## wurtzite AlN with Lu on 33.3% of the cation sites, (0001) film at +3% biaxial strain, one quasi-random Al32Lu16N48 cell, uniform polarization reversal through the layered hexagonal structure
HSE06 on r2SCAN+rVV10 geometries results
calculated energy gap (at the transition state): 2.6 eV

## o-ZrO2 (Pca2₁, polar), (101) growth plane, -2% biaxial strain
HSE06 on r2SCAN+rVV10 geometries results
remark: not checked against measurements
calculated energy gap: 5.5 eV

## zinc blende Al0.75Sc0.25N with Zn on 2.08% of the cation sites and Si on 2.08% of the cation sites, stress-free, one quasi-random Al34Sc12SiZnN48 cell
HSE06 on r2SCAN+rVV10 geometries results
remark: this method missed its lab check
calculated energy gap (counting any defect levels): 3.6 eV

## Ca and Hf co-doped wurtzite AlN (8.33% and 8.33% of cation sites, respectively), (0001) film, biaxial strain ε = -1%, one quasi-random cation arrangement in an Al40Ca4Hf4N48 cell
DFT (PBEsol) results
remark: the same calculation in HSE06 missed its lab check
calculated energy gap (counting any defect levels): 2.5 eV

## ZrO2, tetragonal, S.G. P42/nmc, N on 3.12% of anion sites, compensating O vacancies on 1.56% of O sites, constrained to polar-phase (111) (ε_biaxial = 0%), own most stable orientation, Zr32O61N2 per cell
HSE06 on r2SCAN+rVV10 geometries results
remark: not checked against measurements
calculated energy gap (counting any defect levels): 5.0 eV

## cation–anion codoped Pca2₁ ZrO2 (Gd on 3.12% of cation sites, F on 1.56% of anion sites), stress-free, Zr31GdO63F SQS supercell, one configuration
r2SCAN meta-GGA results
remark: not checked against measurements; 4f levels left out
calculated energy gap (counting any defect levels): 4.4 eV

## Zr-substituted perovskite BaTiO3 (2 Zr on Ti sites per 8 formula units), single SQS, zero stress, space group Cm
HSE06 on r2SCAN+rVV10 geometries results
remark: not checked against measurements
calculated energy gap: 4.0 eV

## 3-layer stack of H-MoTe2 in AbA BcB AbA stacking, stacking written from the bottom layer up, anion sites capitalized
rev-vdW-DF2 with spin-orbit coupling results
remark: not checked against measurements
calculated energy gap: 0.8 eV

## antipolar orthorhombic (Pbca) Hf0.5Zr0.5O2 with V on 6.25% of the cation sites and N on 3.12% of the anion sites, stress-free, one quasi-random Hf15Zr15V2O62N2 cell
DFT-LDA results
remark: not checked against measurements
calculated energy gap (counting any defect levels): 2.2 eV

## polar Ab Bc configuration of parallel bilayer BN, P = 2 GPa along the layer normal, ABC notation starting at the bottom, uppercase for anion sites
DFT-LDA results
remark: not checked against measurements
calculated energy gap: 4.3 eV

## Mg-doped polar orthorhombic HfO2 (Pca2₁) with Mg on 3.12% of cation sites and charge-compensating vacancies on 1.56% of O sites, epitaxially strained to the (111) plane of the polar phase at +2% biaxial strain, in its own lowest-energy orientation, single Hf31MgO63 SQS
HSE06 on r2SCAN+rVV10 geometries results
remark: not checked against measurements
calculated energy gap (counting any defect levels): 5.4 eV

## Ca and Zr co-doped wurtzite AlN (8.33% and 8.33% of cation sites, respectively), stress-free, Al40Ca4Zr4N48 SQS supercell, one configuration
r2SCAN meta-GGA results
remark: the same calculation in HSE06 missed its lab check
calculated energy gap (counting any defect levels): 2.6 eV